## L12 Pd3Pt (Pm-3m)
r2SCAN results
remark: doubtful
mixing enthalpy (reference states: Pd and Pt, both in space group Fm-3m): -23.84 meV/atom